Interstitial Y in diamond cubic Si (Fd-3m) (charge +1, spin 1, about C3v symmetry, nucleus: Y with 10 Si at 2.56 to 2.87 Å, part of the defect and with the most spin) was studied in DD-PBE0 on HSE06 geometries (remark: the ground state is unsure), where its site spin magnetisation (Voronoi-cell integration) equals 0.294 electrons.